{"compound": "AlCu2BSe4", "space_group": "#82", "method": "r2SCAN meta-GGA", "mean electron mass [electron masses]": 0.16}
{"compound": "bixbyite Y2O3", "system": "Gd at the Y position (site 2 of 2), on 1 of 16 sublattice sites", "method": "DFT (PBEsol)", "net spin moment of the cell [μB]": 7, "largest spin moment on one atom [μB]": 6.842}
{"compound": "CaOBr", "system": "Te at the Br position in a sheet, on 1 of 8 sublattice sites", "method": "MACE-MPA-0 (machine-learned potential)", "substitution energy [eV]": 2.7}
{"compound": "AlGa6InSb8", "space_group": "#1", "method": "r2SCAN meta-GGA", "lattice constant a [Å]": 4.378, "lattice constant b [Å]": 7.580, "lattice constant c [Å]": 15.17}
{"compound": "W2MoS4Te2", "space_group": "Cm", "method": "r2SCAN+D3(BJ)", "volume [Å³ per atom]": 20}
{"compound": "PbAuNaTe2", "space_group": "#2", "system": "Bi at the Pb position, on 1 of 6 sublattice sites", "method": "HSE06 hybrid DFT", "calculated widest gap near the Fermi level [eV]": 1.202, "calculated gap between filled and empty levels [eV]": 0.000}
{"compound": "In8Te3Se3S2", "system": "two-dimensional structure", "method": "r2SCAN meta-GGA", "remark": "doubtful", "electron affinity [eV]": 4.2}
{"compound": "InPd4Y5(101)", "space_group": "#123", "system": "film 13.7 angstroms in thickness", "method": "HSE06 hybrid DFT", "density of states within about 0.2 eV of the Fermi level [states/eV per atom]": 0.434}
{"compound": "Pt3RhSr2Si4", "space_group": "#115", "system": "neutral Pt interstitial, 30 atoms/cell", "method": "DFT (PBEsol)", "density of states within about 0.4 eV of the Fermi level [states/eV per atom]": 0.449}
{"compound": "Cu2PdY3", "space_group": "#123", "method": "mBEEF", "calculated band gap [eV]": 0.0}
{"compound": "NiCoHf2Si2", "space_group": "#160", "system": "neutral Ni-on-Si antisite defect (next to 3 Co and 1 Ni), supercell size: 24 atoms, reference: pure elements", "method": "MACE-MPA-0 (machine-learned potential)", "defect formation energy [eV]": 2.6}
{"compound": "Cu2AsO4", "space_group": "#141", "method": "r2SCAN+D3(BJ)-ATM", "density of states within about 0.4 eV of the Fermi level [states/eV per atom]": 0.296, "spin polarisation near the Fermi level [%]": -99.00, "largest spin moment on one atom [μB]": 0.391}
{"compound": "Pb5Ba3", "space_group": "#63", "system": "Ag at the Pb position (11-fold site), on 1 of 20 sublattice sites", "method": "MACE-MPA-0 (machine-learned potential)", "substitution energy [eV]": 0.6}
{"compound": "Ga2SSe2", "space_group": "#9", "system": "neutral Se vacancy defect (site 1 of 2), supercell size: 30 atoms, reference: pure elements", "method": "DFT-LDA", "remark": "doubtful: it includes the strain energy of another functional's geometry", "defect formation energy [eV]": 2.8}
{"compound": "Ga8TeSe5S2", "space_group": "#156", "system": "neutral Se interstitial, 48 atoms/cell", "method": "DFT-LDA", "calculated widest gap near the Fermi level [eV]": 0.468, "calculated gap between filled and empty levels [eV]": 0.468}
{"compound": "Al2RuMo5", "space_group": "#115", "system": "neutral Al-on-Ru antisite defect, 32 atoms/cell", "method": "HSE06 hybrid DFT", "density of states within about 0.4 eV of the Fermi level [states/eV per atom]": 0.415}
{"compound": "Zn3Ba4Ge", "space_group": "#25", "system": "neutral Zn vacancy defect (site 1 of 3), 32 atoms/cell", "method": "HSE06 hybrid DFT", "density of states within about 0.4 eV of the Fermi level [states/eV per atom]": 0.775}
{"compound": "CaY3", "space_group": "P63/mmc", "system": "(10-10) surface, 12.6 Å film", "method": "MGGAC", "density of states within about 0.2 eV of the Fermi level [states/eV per atom]": 1.818}
{"compound": "Cu3SbS4", "space_group": "#31", "system": "Zr at the Cu position (site 2 of 2), on 1 of 12 sublattice sites", "method": "r2SCAN meta-GGA", "density of states within about 0.4 eV of the Fermi level [states/eV per atom]": 0.392}
{"compound": "Cu3Ge", "space_group": "#194", "system": "neutral Ge vacancy defect, 24 atoms/cell", "method": "r2SCAN meta-GGA", "density of states within about 0.4 eV of the Fermi level [states/eV per atom]": 0.256}
{"compound": "AgPSe(100)", "space_group": "#62", "system": "film 6.1 angstroms in thickness", "method": "r2SCAN+SOC", "surface energy [J/m²]": 0.2}
{"compound": "Al2Cu2PtRu3", "space_group": "#69", "method": "r2SCAN meta-GGA", "mean distance from Ru to its 12 nearest neighbours [Å]": 2.704}
{"compound": "Zn2HgCdS4", "space_group": "#82", "method": "DFT (PBEsol)", "longitudinal speed of sound in a polycrystal [km/s]": 4.343, "transverse speed of sound in a polycrystal [km/s]": 2.124, "elastic Debye temperature [K]": 253.7}
{"compound": "BaHfAu2Ga2", "space_group": "P-6m2", "system": "(11-20) surface, 8.9 Å film", "method": "vdW-DF3-opt1", "remark": "doubtful: it includes the strain energy of another functional's geometry", "surface energy [J/m²]": 1.3}
{"compound": "CuAu2Sc3(110)", "space_group": "#123", "system": "film 4.7 angstroms in thickness", "method": "HSE12s", "calculated band gap [eV]": 0.0}
{"compound": "RhIrGe4", "space_group": "#70", "method": "DFT (PBEsol)", "density of states within about 0.4 eV of the Fermi level [states/eV per atom]": 0.400}
{"compound": "Cu5Ag(010)", "space_group": "#38", "system": "film 5.3 angstroms in thickness", "method": "HISS", "remark": "doubtful: it includes the strain energy of another functional's geometry", "surface energy [J/m²]": 1.3}
{"compound": "Co7Ti4Ge6", "space_group": "#229", "system": "neutral Co vacancy defect (4-fold site), 34 atoms/cell", "method": "DFT (PBEsol)", "remark": "doubtful: the average over energy may be far from the value at the Fermi level itself, and can even change the other way", "density of states within about 0.4 eV of the Fermi level [states/eV per atom]": 0.678}
{"compound": "MnFe3Ni8", "space_group": "F222", "system": "Pt substituting for Fe (next to 12 Ni), 1 in 9", "method": "DFT (PBEsol)", "substitution energy [eV]": 0.0}
{"compound": "Ca2FeO3Br", "space_group": "P4/nmm", "system": "sheet, 2 layers", "method": "rVV10", "remark": "not the ground state", "density of states within about 0.2 eV of the Fermi level [states/eV per atom]": 0.460, "spin polarisation near the Fermi level [%]": -77.71, "largest spin moment on one atom [μB]": 3.303}
{"compound": "Zn3SSe2", "space_group": "Cc", "method": "PET-OMat-S (machine-learned potential)", "volume [Å³ per atom]": 22}
{"compound": "TiTaW", "space_group": "P3m1", "method": "EAM (force field)", "volume [Å³ per atom]": 17}